Computed values

formula, space group, method, remark, excess enthalpy over a mechanical mixture of F-43m SiC and F-43m SiGe [meV/atom]
tetragonal CGeSi2, "P-4m2, No. 115", PET-OMAD-S (machine-learned potential), doubtful: the cell and its end members may not have kept one structure, 370.7